First-principles data

When Bi4Al3GaO12 in P-1, #2 (using the Y4Al3GaO12 cell parameters) is calculated with HSE06, the mean nearest-neighbour distance is 1.963 Å and the mean distance d_avg of the 8 nearest atoms from the Bi site is 2.456 Å.
We ran HSE06 on CdSe in R3m, #160 (-2% strain applied along the [1-100] axis) and found that its mean transverse strain ε_trans is 0.694 %.
We ran M06 on Al5P3Sb2 in I-4m2 and found that its computed Eg (direct) is 2.192 eV.
We ran PBEsol on MgPb2ZnSe4 in P-42m, #111 (using the MgCd2ZnSe4 cell parameters) (remark: without LO-TO splitting) and found that its highest optical phonon frequency at Γ is 348 cm-1.
We ran HSE06 on PdAuNi2Sn8 in I4/mmm and found that its longitudinal sound speed in the polycrystalline material is 3.788 km s⁻¹, its polycrystalline shear wave velocity is 1.762 km s⁻¹ and its θD from the mean sound velocity is 211.1 K.
When CdInSbSe in R3m, #160 is calculated with PBEsol, the heat of formation is -0.29 eV/atom.
We ran r²SCAN0 on Cd5ZnSe2Te4 in P3m1 and found that its computed band gap Eg is 2.08 eV.
When NbVAl in Imma, #74 is calculated with PBEsol, the longitudinal sound speed in the polycrystalline material is 6.656 km s⁻¹, the polycrystalline shear wave velocity is 3.561 km s⁻¹ and the θD from the mean sound velocity is 477.6 K.
When Mg3HgO4 in Pmmm, #47 is calculated with HSE06, the mass density is 6.486 g/cc, the mean nearest-neighbour distance is 2.122 Å, the unit cell dimension a is 3.096 Å, the lattice parameter b is 4.379 Å, the lattice constant c is 6.373 Å and the mean distance d_avg of the 6 nearest atoms from the Hg site is 2.330 Å.
We ran PBEsol on TiAuZnAl in Pmmm and found that its average volume per atom is 15.3 Å³/atom.
We ran PBEsol+DMFT on Fe2CoPd in Cmmm, #65 and found that its maximum dynamically screened moment of a d shell in the paramagnetic state is 2.323 Bohr magnetons and its max. d-shell μ_inst is 2.645 Bohr magnetons.
We ran LDA on CaCd2ZnTe4 in R3m, #160 and found that its me* is 0.09 mₑ.
When Ga2Sb2TeS3Se2 in P1, #1 is calculated with PBEsol, the bulk modulus B0 is 22 GPa.
When ZrNi5 in Cmmm (+1.6% uniaxial strain along [010], other dimensions held) is calculated with EAM (force field), the E(ε) − E(0) is 1.802 meV atom⁻¹ and the stress along the uniaxial loading direction (positive for tension) is 2.952 GPa.
When Ba2InO3F in P4/nmm (+2% biaxial strain in the (001) plane) is calculated with WC, the average volume per atom is 17.6 Å³/atom.
When Na2Ga2SeTe3 in C2, #5 is calculated with HSE06, the average volume per atom is 32.2 Å³/atom.